Calculated properties

* GaIn$_{4}$P$_{4}$Sb in Imm2, (010)-oriented surface, 6.3 Å film: HISS+SOC EA 4.7 eV
* Co$_{4}$In$_{5}$Ni in P4/mmm, (110)-oriented surface, 8.7 Å film: r2SCAN (remark: doubtful) electron work function 4.4 eV
* Mo$_{3}$Rh$_{5}$ in Amm2, Mo-site Ta (site 3 of 3), 1 in 12: PBEsol ΔE$_{sub}$ -0.8 eV
* BiO$_{2}$SeY in Cmcm: HSE06 excess enthalpy over a mechanical mixture of I4/mmm Bi$_{2}$O$_{2}$Se and I4/mmm Y$_{2}$O$_{2}$Se 7.347 meV atom⁻¹
* Pb$_{7}$SeTe$_{6}$ in I4/mmm, neutral antisite Te on the Pb sublattice (site 2 of 4), 28-atom cell, from the pure elements: HSE06 (remark: doubtful: it includes the strain energy of another functional's geometry) energy of formation 1.7 eV
* CoCuInBi in Pmc21, (010) surface, 5.5 Å film: HISS electronic DOS in a window of about ±0.2 eV centered on the Fermi energy 0.254 states/eV per atom, maximum local spin moment 1.919 μ_B
* Ag$_{4}$AlGa$_{3}$S$_{8}$ in C2: PET-OMAD-S (machine-learned potential) S-wave velocity of the polycrystalline material 2.099 km s⁻¹, elastic-constant Debye temperature T$_{D}$ 255.7 K
* CaLa$_{2}$RhS$_{6}$ in R-3: r2SCAN volume 23 Å³/atom
* Mn2ZrGe2, (100) film, about 8 Å thick (on the ordered crystal's own axes), with Fe for the outermost Mn: r2SCAN (remark: doubtful) electron work function 4.4 eV
* Ag$_{5}$Al$_{3}$ in C2/m, (100)-oriented surface, 4.6 Å film: r2SCAN surface energy γ 1.0 J/m²
* Co5Cu2Al7 in P4/mmm, Ir substituting for Co (site 2 of 3), 20% Ir: PBEsol total spin moment m$_{s}$ of the cell 0.076 μ_B, maximum local spin moment 0.210 μ_B
* FePd$_{5}$ in Cmmm, (010)-oriented surface, 5.7 Å film: HSE06 electronic DOS in a window of about ±0.2 eV centered on the Fermi energy 0.324 states/eV per atom, spin polarization P close to the Fermi level -43.24 %, maximum local spin moment 3.851 μ_B
* Ta3VW2 in P4/mmm: r2SCAN volume 17 Å³/atom
* CIn$_{2}$OTi$_{4}$ in P-3m1, C-site B, 1 in 4: PBEsol+DMFT max. long-lived d moment (PM state) 0.239 μ_B, instantaneous d-shell moment (maximum over sites) 1.627 μ_B
* Cd5ZnS2Te4 in P1, P substituting for Te (site 3 of 4), 1 in 8: HSE06 (remark: doubtful: it includes the strain energy of another functional's geometry) ΔE$_{sub}$ 2.0 eV
* AgAlAu$_{2}$ in P4/mmm, neutral antisite Al on the Au sublattice, 32-atom cell: r2SCAN average outward relaxation of the first-neighbor shell around the defect -0.028 Å, maximum host-atom displacement 0.151 Å
* Ir$_{2}$Mg$_{2}$Si in P4/mbm: r2SCAN a-axis lattice constant 6.103 Å, c-axis length 4.357 Å, volumetric mass density 9.437 g/cm³, average distance from each atom to its closest neighbor 2.480 Å, minimum interatomic distance 2.327 Å
* Ga2Se3 in I41md: r2SCAN E$_{form}$ -0.7 eV atom⁻¹; vs experimental value: Ga2Se3 (cubic, F-43m): formation enthalpy = -408.8 kJ/mol (298 K)
* BCo in Pnma: r2SCAN elastic-constant Debye temperature T$_{D}$ 781.4 K; vs experimental value: Debye temperature = 696 K (calorimetric, low-temperature specific heat)
* pyrite-type PdN2 in Pa-3, In substituting for Pd, 1 in 8: r2SCAN a-axis lattice constant 5.022 Å, mean distance between the dopant and its 6 nearest neighbours 2.270 Å, volumetric strain based on volume per atom -1.621 %
* RbHg2InTe4 in I222, neutral Hg-on-In antisite, 32-atom cell: PBEsol average outward relaxation of the first-neighbor shell around the defect 0.000 Å, maximum host-atom displacement 0.089 Å
* Al$_{2}$Au$_{7}$Cu in I4/mmm, (100)-oriented surface, 8.3 Å film: PET-OMAD-S (machine-learned potential) surface energy γ 1.0 J/m²
* Al$_{2}$WZn in I-4m2, W-site Ta, 1 in 9: r2SCAN+D3(BJ)-ATM ΔE$_{sub}$ -0.2 eV
* Ca$_{2}$IrN$_{2}$Pt in Pmmm: PBEsol volume 16 Å³/atom
* GaIn$_{5}$Pt$_{10}$ in P2/m: PBEsol calculated band gap E$_{g}$ 0.0 eV
* BiGaHRb in P3m1, neutral Bi vacancy, 36-atom cell: BEEF-vdW (remark: doubtful) total spin moment m$_{s}$ of the cell 0.499 μ_B, maximum local spin moment 0.033 μ_B
* H$_{2}$O$_{5}$SeV in P-1, O-site N (next to 1 Se and 2 V), 1 in 20: DSH (remark: doubtful) calculated largest E$_{g}$ near the Fermi energy 3.297 eV
* Sr2RhCuO6, (100) film, about 10 Å thick: r2SCAN (remark: doubtful) electron work function 5.3 eV
* A15 AuV$_{3}$, vanadium-site La, 1 in 24: r2SCAN electronic DOS in a window of about ±0.4 eV centered on the Fermi energy 1.239 states/eV per atom
* o-FeLuO$_{3}$, (100)-oriented surface, 8.3 Å film: r2SCAN+rVV10 EA 4.5 eV
* Ag$_{2}$Al$_{2}$La in I4/mmm, Ag-site In, 10% In: HSE06 electronic DOS in a window of about ±0.4 eV centered on the Fermi energy 0.444 states/eV per atom
* Sc5RhPd4 in P4/mmm, (101) surface, 12.8 Å film: r2SCAN+SOC (remark: doubtful: the k-mesh, or the interpolation on it, may be too coarse) electronic DOS in a window of about ±0.2 eV centered on the Fermi energy 0.538 states/eV per atom